Computed values

compound, space group, case, theory, computed energy gap [eV]
Sc3NiAl5, P-62m, "(10-10) slab, 17.3 Å thick film", hybrid DFT (HSE06), 0.00
MgRh2Si, Fm-3m, "(110) slab, 10.5 Å thick film", DFT (r2SCAN), 0.00
KSrBr3, Cmcm, "(100) slab, 8.8 Å thick film", HISS+SOC, 5.09
CaNi4Si6, I-42m, "(001) slab, 8.4 Å thick film", DFT (PBEsol), 0.00